DFT results

Calculations on Cs18Cu7O8Te5 (P1) with r2SCAN yield a ΔEf of -1.13 eV per atom.

With HSE06, we obtain for α-GaAsO4 (P3121) a ΔEf of -1.58 eV per atom. When it is measured, the formation enthalpy is -240.6 kcal/mol (298 K).

With r2SCAN+rVV10, we obtain for MgAs2Br2 (P-3m1) a ΔEf of -1.00 eV per atom.

Calculations on Ni2CoSe4 (Fd-3m) with r2SCAN yield a ΔEf of -0.35 eV per atom.

Calculations on WBeB (P4/nmm) with PBE yield a ΔEf of -0.31 eV per atom.

With r2SCAN, we obtain for CsAu2Sb (Fd-3m) a ΔEf of -0.23 eV per atom.

Calculations on Ca4IrO6 (R-3c) with r2SCAN yield a ΔEf of -2.60 eV per atom.

Calculations on CuCo2F6 (C2/m) with r2SCAN+U yield a ΔEf of -2.14 eV per atom.